First-principles data

hexagonal Pd2Ge (P-62m) | HSE | density of electronic states g(E) within roughly 0.2 eV on either side of the Fermi level 0.169 states/eV per atom
ordered Al0.5Ga0.5PTe3Se (P1) | HSE | formation energy from the elements -0.2 eV atom⁻¹